[r2SCAN+rVV10] Bi2O5 in No. 15, (31-1) slab: work function φ = 6.30 eV
[DFT (PBEsol)] L12 Cu3Pd, (221) slab: work function φ = 4.75 eV
[r2SCAN meta-GGA] moly disilicide (MoSi2) in No. 62, (102) slab: work function φ = 4.53 eV [observed: MoSi2 (I4/mmm): work function 4.73 eV]
[r2SCAN meta-GGA] Hf3MgB8 in No. 191, (0001) slab: work function φ = 3.33 eV
[r2SCAN meta-GGA] Ni2CoSi6 in No. 164, (0001) slab, spin-paired calculation: work function φ = 4.78 eV
[r2SCAN meta-GGA] ZnIr3Gd2 in No. 166, (11-23) slab: work function φ = 3.77 eV
[r2SCAN meta-GGA] Au6Ag9KRb2 in No. 62, (010) slab: work function φ = 3.52 eV
[r2SCAN meta-GGA] Ga2NbLi in No. 123, (211) slab: work function φ = 3.88 eV
[DFT (PBEsol)] Nb3Ti2Hf in No. 12, (311) slab: work function φ = 4.49 eV
[r2SCAN meta-GGA] Re2IrAl3Ge2 in P4mm, (110) surface: work function φ = 4.74 eV
[DFT (PBEsol)] Nb4BAs3 in No. 194, (21-30) slab: work function φ = 4.25 eV
[r2SCAN meta-GGA] Re2WZr6 in No. 63, (001) slab: work function φ = 3.95 eV